Simulation summary

Calculations on Hg on Hf's site in monoclinic HfO2 in P21/c (net spin 1 μB at charge -1 and 0 μB at charge -2) with DD-r2SCAN (remark: such values missed their lab check) yield a PL FWHM (0 K, electron capture, initial charge -1) of 0.48 eV.